Calculated properties

| Compound | System | Functional | Remark | Result |
|---|---|---|---|---|
| thermal ALD of rhodium on (211)-oriented rhodium by sequential exposure to (C5H5)Rh(cod) and H₂ | doses: 10 Pa for 2 s then 100 Pa for 10 s, with 5 s purges, cod: 1,5-cyclooctadiene | a mean-field microkinetic model on r2SCAN+rVV10//rev-vdW-DF2 (worse than guessing on published processes) | this model missed its lab check; every site acts as a step edge in the model; the precursor already loosens a ligand as it lands; the model has no sink for the precursor's carbon, so any that stays limits growth; the slab's lower magnetic state isn't used; self-limited growth | net per-cycle Rh growth at 400 °C 1.4 atoms/nm² |
| Si(100) (2×1) reconstructed surface with every dimer atom capped by one Cl | reaction Cl* + MoO2Cl2 → MoO2Cl3* (bound by one of its O in the place of that Cl), A = 1.18 nm², P = 10 Pa | transition-state theory on optB88-vdW//r2SCAN+rVV10 | r2SCAN+rVV10 missed its lab check on sticking probabilities; the product can fall back, so it assumes a further step that takes 1 s; with estimated vibrations | log10(r_net / s⁻¹) per site at 150 °C, competing reactions neglected -9.7; log10(r_net / s⁻¹) per site at 250 °C, competing reactions neglected -10.6; log10(r_net / s⁻¹) per site at 350 °C, competing reactions neglected -11.1; log10(r_net / s⁻¹) per site at 450 °C, competing reactions neglected -11.5 |
| SiO(a) → O(a) + Si(a) dissociation step on the W(110) facet | - | harmonic transition-state theory on rev-vdW-DF2 | this method missed its lab check on barriers | log10 of the rate constant of the forward reaction in s⁻¹ at 200 °C 12.0; log10 of the rate constant of the forward reaction in s⁻¹ at 300 °C 12.1; log10 of the rate constant of the forward reaction in s⁻¹ at 400 °C 12.3; lg(k_rev/s⁻¹) at 300 °C, site-normalised, unit coverages 3.2; common logarithm of the reaction probability per molecule striking the surface from the gas at 300 °C 0.0 |
| transition state of the gas-phase reaction Hf(N(CH3)2)3Cp + C6H5OH → Hf(OC6H5)(N(CH3)2)3 + CpH | singlet path; second reactant: a molecular model of a phenolic hydroxyl; surface modeled: an oxidised carbon mask, or a resist | ωB97X-D3(BJ) | - | absolute value of the imaginary frequency 1069 cm⁻¹; overall charge on the first reactant's atoms by Hirshfeld (stockholder) partitioning 0.06 e |